Calculated properties

CoNi2B in Pnma
functional: r²SCAN
largest atomic magnetic moment: 1.51 Bohr magnetons
μ0M: 0.61 T
magnitude of the spin polarization at the Fermi level: 38 %
min(E_non-FM) − EFM: 14 meV per magnetic atom